DFT results

compound; symmetry; system; theory; result
O4Ti2Zn; Fd-3m; ε_biax = +1% in the (111) plane; SOGGA; density of states within about 0.4 eV of the Fermi level 0.564 states/eV per atom
HfMo3Se2Te6; P3m1; uniaxial strain ∥ [0001]: +2.4%, transverse dimensions constant; GGA-PBEsol; density of states within about 0.4 eV of the Fermi level 0.237 states/eV per atom
Ti5Co6Cu; Immm; -; r²SCAN+rVV10; density of states within about 0.4 eV of the Fermi level 0.833 states/eV per atom
Re2S7SeTi2; P3m1; under 2 GPa; r²SCAN+D3(BJ); "density of states within about 0.4 eV of the Fermi level 0.536 states/eV per atom; spin polarisation near the Fermi level 22.76 %; largest spin moment on one atom 0.692 μB"
Ni2Si3W; Pmc21; ε_biax = -0.75% in the (100) plane; optB88-vdW; density of states within about 0.4 eV of the Fermi level 0.244 states/eV per atom
Ca8Ni3Pt; Pm; -; GGA-PBEsol; density of states within about 0.4 eV of the Fermi level 0.731 states/eV per atom
N8Nb5Ta3; P-6m2; P-6m2-ordered, unlike-pair fraction 19%; r²SCAN; "density of states within about 0.4 eV of the Fermi level 0.095 states/eV per atom; energy relative to the P3m1 order -0.735 meV/atom"
AsLa8P3Sb4; I4/mmm; in the Y8AsP3Sb4 lattice; r²SCAN; density of states within about 0.4 eV of the Fermi level 0.151 states/eV per atom